Simulation summary

| Compound | Symmetry | Method | Result |
|---|---|---|---|
| tetragonal CaScTiPt2 | I-4m2 | r2SCAN | avg. Bader charge (Ca) 1.42 e; avg. Bader charge (Sc) 1.52 e; avg. Bader charge (Ti) 1.33 e; avg. Bader charge (Pt) -2.14 e |
| Cs3LuAs2 | Ibam | r2SCAN+rVV10 | nearest-neighbour bond length d(Lu–As) 2.78 Å; nearest-neighbour bond length d(Cs–As) 3.60 Å |
| tetragonal Fe2RhPd9 | P4/mmm | r2SCAN + SOC | magnetocrystalline anisotropy constant -0.89 MJ/m³; MCA energy -0.48 meV per magnetic atom; spin magnetization μ₀M 0.76 T |
| hexagonal Y3RhIr2Sn3 | P-62m | r2SCAN | DOS at EF 0.50 per eV per atom |